{"formula": "non-crystalline In–Ga–Zn oxide with [In]:[Ga]:[Zn] = 1:1:2", "case": "Zn atom (bonded to 4 O; 3.02 Å from the defect) at interstitial H (charge -1; as a hydroxyl; nearest metals Zn at 2.5 Å, In at 2.6 Å, Zn at 2.6 Å, Zn at 2.9 Å and Zn at 3.0 Å)", "xc": "DFT-r2SCAN", "remark": "such values missed their lab check; a learned potential made the glass; it may ionize in a larger cell; metals trap two of the electrons, and in HSE06 such forms are almost never as stable as charge +1; includes a lasting rearrangement of the glass", "⁶⁷Zn quadrupolar coupling constant C_Q [MHz]": 26.4, "quadrupolar asymmetry": 0.33}
{"formula": "InGaZnO4 (amorphous, quench rate = 3 K/ps)", "case": "Zn atom (bonded to 4 O; 3.04 Å from the defect) at interstitial H (charge -1; as H on metal; nearest metals In at 1.9 Å, In at 2.0 Å, Ga at 2.7 Å, Ga at 2.8 Å and Zn at 3.0 Å)", "xc": "LAK on r²SCAN geometries", "remark": "such values missed their lab check; a learned potential made the glass; usually not the lowest form at this charge", "⁶⁷Zn quadrupolar coupling constant C_Q [MHz]": -19.3}
{"formula": "amorphous In-Ga-Zn oxide (In:Ga:Zn = 5:1:6)", "case": "Zn atom (bonded to 4 O at 1.93 to 2.02 Å), defect-free, quenched sample 3", "xc": "DFT-r2SCAN", "remark": "such values missed their lab check; a learned potential made the glass", "⁶⁷Zn quadrupolar coupling constant C_Q [MHz]": 14.6, "quadrupolar asymmetry": 0.47}
{"formula": "amorphous In-Zn oxide (In:Zn = 1:3)", "case": "Zn atom (bonded to 4 O; 3.99 Å from the defect) at an O vacancy (charge +2; the missing O was bonded to 1 In and 3 Zn; nearest metals In at 2.1 Å, Zn at 2.3 Å, Zn at 2.7 Å, Zn at 3.1 Å and Zn at 3.2 Å)", "xc": "LAK on r²SCAN geometries", "remark": "such values missed their lab check; a learned potential made the glass", "⁶⁷Zn quadrupolar coupling constant C_Q [MHz]": -18.4}
{"formula": "non-crystalline In–Ga–Zn oxide with [In]:[Ga]:[Zn] = 1:1:4", "case": "Zn atom (bonded to 4 O; 3.91 Å from the defect) at interstitial H (charge +1; as a hydroxyl; nearest metals Zn at 2.5 Å, In at 2.6 Å, Ga at 2.7 Å, In at 2.8 Å and Zn at 2.9 Å)", "xc": "DFT-r2SCAN", "remark": "such values missed their lab check; a learned potential made the glass", "⁶⁷Zn quadrupolar coupling constant C_Q [MHz]": -17.7, "quadrupolar asymmetry": 0.55}
{"formula": "non-crystalline In–Ga–Zn oxide with [In]:[Ga]:[Zn] = 2:1:3", "case": "Zn atom (bonded to 4 O and 1 H; to 4 O without the defect; 2.04 Å from the defect) at an O vacancy holding two H (charge 0; as two H on metals; the missing O was bonded to 1 In and 2 Zn; nearest metals Zn at 2.2 Å, In at 2.2 Å, Zn at 2.4 Å, In at 2.9 Å and Zn at 3.2 Å)", "xc": "LAK on r²SCAN geometries", "remark": "such values missed their lab check; a learned potential made the glass; the sign means little, as η is near 1", "⁶⁷Zn quadrupolar coupling constant C_Q [MHz]": 15.9}
{"formula": "non-crystalline In–Ga–Zn oxide with [In]:[Ga]:[Zn] = 1:3:6", "case": "Zn atom (bonded to 4 O; to 5 O without the defect; 1.87 Å from the defect) at an O vacancy (charge 0; the missing O was bonded to 4 Zn; nearest metals Zn at 1.6 Å, Zn at 1.7 Å, Zn at 1.8 Å, Zn at 1.9 Å and Zn at 2.7 Å)", "xc": "DFT-r2SCAN", "remark": "such values missed their lab check; a learned potential made the glass", "⁶⁷Zn quadrupolar coupling constant C_Q [MHz]": -14.6, "quadrupolar asymmetry": 0.16}
{"formula": "amorphous InZnO_x (In/Zn = 1/1)", "case": "Zn atom (bonded to 5 O; 2.77 Å from the defect) at interstitial H (charge -1; as a hydroxyl; nearest metals In at 2.3 Å, In at 2.7 Å, Zn at 2.8 Å, In at 2.8 Å and Zn at 3.0 Å)", "xc": "HSE06 on r²SCAN geometries", "remark": "such values missed their lab check; a learned potential made the glass; it may ionize in a larger cell; metals trap two of the electrons, and in HSE06 such forms are almost never as stable as charge +1; includes a lasting rearrangement of the glass", "⁶⁷Zn quadrupolar coupling constant C_Q [MHz]": -11.2}
{"formula": "amorphous GaZnO_x (Ga/Zn = 1/1)", "case": "Zn atom (bonded to 4 O; 3.55 Å from the defect) at an O vacancy holding one H (charge -1; as H on metal; the missing O was bonded to 3 Ga; nearest metals Ga at 1.8 Å, Ga at 1.9 Å, Ga at 2.3 Å, Zn at 3.1 Å and Zn at 3.2 Å)", "xc": "LAK on r²SCAN geometries", "remark": "such values missed their lab check; a learned potential made the glass; metals trap two of the electrons, and in HSE06 such forms are almost never as stable as charge +1", "⁶⁷Zn quadrupolar coupling constant C_Q [MHz]": 17.8}
{"formula": "amorphous Ga-Zn oxide (Ga:Zn = 1:2)", "case": "Zn atom (bonded to 4 O; 2.12 Å from the defect) at an O vacancy (charge +2; the missing O was bonded to 4 Zn; nearest metals Zn at 2.1 Å, Zn at 2.4 Å, Zn at 2.5 Å, Zn at 2.9 Å and Ga at 3.0 Å)", "xc": "HSE06 on r²SCAN geometries", "remark": "such values missed their lab check; a learned potential made the glass; includes a lasting rearrangement of the glass; the sign means little, as η is near 1", "⁶⁷Zn quadrupolar coupling constant C_Q [MHz]": 23.5}
{"formula": "amorphous In-Zn oxide (In:Zn = 1:2)", "case": "Zn atom (bonded to 4 O; 3.86 Å from the defect) at an O vacancy holding two H (charge +2; as one H on metal and a hydroxyl; the missing O was bonded to 2 In and 2 Zn; nearest metals Zn at 1.9 Å, In at 2.0 Å, In at 2.3 Å, Zn at 3.0 Å and Zn at 3.5 Å)", "xc": "HSE06 on r²SCAN geometries", "remark": "such values missed their lab check; a learned potential made the glass", "⁶⁷Zn quadrupolar coupling constant C_Q [MHz]": 18.5}
{"formula": "non-crystalline In–Ga–Zn oxide with [In]:[Ga]:[Zn] = 3:1:2", "case": "Zn atom (bonded to 4 O at 1.94 to 2.00 Å) (the lower in coupling of 2 such), melt-quench model no. 2, without defects", "xc": "HSE06 on r²SCAN geometries", "remark": "such values missed their lab check; a learned potential made the glass", "⁶⁷Zn quadrupolar coupling constant C_Q [MHz]": 6.2}
{"formula": "amorphous In-Ga-Zn oxide (In:Ga:Zn = 1:3:2)", "case": "Zn atom (neighbours O at 1.96, 1.98 and 2.06 Å; H at 1.67 Å; nearest metal In at 2.92 Å; 1.67 Å from the defect) at interstitial H (charge -1; as H on metal; nearest metals Zn at 1.7 Å, In at 1.8 Å, Ga at 2.8 Å, In at 3.2 Å and Zn at 3.2 Å)", "xc": "LAK on r²SCAN geometries", "remark": "such values missed their lab check; a learned potential made the glass; the structure isn't a minimum in HSE06; usually not the lowest form at this charge", "⁶⁷Zn quadrupolar coupling constant C_Q [MHz]": 20.2, "quadrupolar asymmetry": 0.31}
{"formula": "amorphous In-Ga-Zn oxide (In:Ga:Zn = 3:1:1)", "case": "Zn atom (bonded to 4 O; 3.74 Å from the defect) at interstitial H (charge -1; as a hydroxyl; nearest metals In at 2.6 Å, In at 2.6 Å, In at 3.2 Å, Ga at 3.3 Å and Zn at 3.7 Å)", "xc": "DFT-r2SCAN", "remark": "such values missed their lab check; a learned potential made the glass; metals trap two of the electrons, and in HSE06 such forms are almost never as stable as charge +1", "⁶⁷Zn quadrupolar coupling constant C_Q [MHz]": 32.7, "quadrupolar asymmetry": 0.40}
{"formula": "non-crystalline In–Ga–Zn oxide with [In]:[Ga]:[Zn] = 5:1:3", "case": "Zn atom (bonded to 5 O; 3.35 Å from the defect) at interstitial H (charge -1; as H on metal; nearest metals In at 1.8 Å, In at 2.1 Å, Zn at 2.3 Å, In at 3.2 Å and In at 3.3 Å)", "xc": "LAK on r²SCAN geometries", "remark": "such values missed their lab check; a learned potential made the glass; usually not the lowest form at this charge; includes a lasting rearrangement of the glass", "⁶⁷Zn quadrupolar coupling constant C_Q [MHz]": 10.1}